1. InGaAsP [R3m, no. 160], holes: r²SCAN + SOC (remark: The undoped crystal's own electrons and holes change the coefficient by 10 μV/K or more up to 10¹⁸ per cm³ at 600 K and up to 10¹⁹ at 900 K, and the second set's often at heavier doping and lower temperature too. Those values, of which some even have their sign reversed, hang on the gap, and on giving electrons and holes the same relaxation time. r2SCAN usually makes a gap too narrow. HSE06 gives these bands a gap of 0.61 eV) Seebeck coefficient at 300 K (doping 1e+18 per cm³) 347 μV/K, Seebeck coefficient at 300 K (doping 1e+19 per cm³) 182 μV/K, Seebeck coefficient at 300 K (doping 1e+20 per cm³) 92 μV/K, Seebeck coefficient at 300 K (doping 1e+21 per cm³) 30 μV/K
2. low kalsilite (KAlSiO₄), conduction-band electrons: HSE06 + SOC Seebeck coefficient at 300 K (doping 1e+18 per cm³) -402 μV/K, Seebeck coefficient at 300 K (doping 1e+19 per cm³) -211 μV/K, Seebeck coefficient at 300 K (doping 1e+20 per cm³) -68 μV/K
3. alpha-SbO₂, holes: HSE06 + SOC Seebeck coefficient at 300 K (doping 1e+18 per cm³) 621 μV/K, Seebeck coefficient at 300 K (doping 1e+19 per cm³) 424 μV/K, Seebeck coefficient at 300 K (doping 1e+20 per cm³) 234 μV/K, Seebeck coefficient at 300 K (doping 1e+21 per cm³) 93 μV/K
4. KLi6TaO6 [R-3m], electrons: HSE06 + SOC Seebeck coefficient at 300 K (doping 1e+18 per cm³) -716 μV/K, Seebeck coefficient at 300 K (doping 1e+19 per cm³) -518 μV/K, Seebeck coefficient at 300 K (doping 1e+20 per cm³) -322 μV/K, Seebeck coefficient at 300 K (doping 1e+21 per cm³) -138 μV/K
5. Cu₂CdGeTe₄ [I4̄2m, no. 121], conduction-band electrons: r²SCAN + SOC (remark: The undoped crystal's own electrons and holes change the coefficient by 10 μV/K or more up to 10¹⁹ per cm³ at 300 K, up to 10¹⁹ at 600 K and up to 10²⁰ at 900 K, and the second set's often at heavier doping and lower temperature too. Those values hang on the gap, and on giving electrons and holes the same relaxation time. r2SCAN usually makes a gap too narrow. HSE06 gives these bands a gap of 0.48 eV) Seebeck coefficient at 300 K (doping 1e+18 per cm³) -64 μV/K, Seebeck coefficient at 300 K (doping 1e+19 per cm³) -128 μV/K, Seebeck coefficient at 300 K (doping 1e+20 per cm³) -57 μV/K, Seebeck coefficient at 300 K (doping 1e+21 per cm³) -16 μV/K
6. K₂Cu₂ThS₄ [C2/m, no. 12], conduction-band electrons: r²SCAN + SOC (remark: The undoped crystal's own electrons and holes change the coefficient by 10 μV/K or more up to 10¹⁸ per cm³ at 900 K, and the second set's often at heavier doping and lower temperature too. Those values hang on the gap, and on giving electrons and holes the same relaxation time. r2SCAN usually makes a gap too narrow. HSE06 gives these bands a gap of 1.95 eV) Seebeck coefficient at 300 K (doping 1e+18 per cm³) -552 μV/K, Seebeck coefficient at 300 K (doping 1e+19 per cm³) -355 μV/K, Seebeck coefficient at 300 K (doping 1e+20 per cm³) -168 μV/K, Seebeck coefficient at 300 K (doping 1e+21 per cm³) -29 μV/K
7. Ag₂BeSnSe₄ [I4̄, no. 82], conduction-band electrons: r²SCAN + SOC (remark: The undoped crystal's own electrons and holes change the coefficient by 10 μV/K or more up to 10¹⁸ per cm³ at 900 K, and the second set's often at heavier doping and lower temperature too. Those values hang on the gap, and on giving electrons and holes the same relaxation time. r2SCAN usually makes a gap too narrow. HSE06 gives these bands a gap of 1.39 eV) Seebeck coefficient at 300 K (doping 1e+18 per cm³) -237 μV/K, Seebeck coefficient at 300 K (doping 1e+19 per cm³) -86 μV/K, Seebeck coefficient at 300 K (doping 1e+20 per cm³) -34 μV/K
8. rhombohedral B4C [R-3m], holes: r²SCAN + SOC Seebeck coefficient at 300 K (doping 1e+18 per cm³) 659 μV/K, Seebeck coefficient at 300 K (doping 1e+19 per cm³) 460 μV/K, Seebeck coefficient at 300 K (doping 1e+20 per cm³) 264 μV/K, Seebeck coefficient at 300 K (doping 1e+21 per cm³) 83 μV/K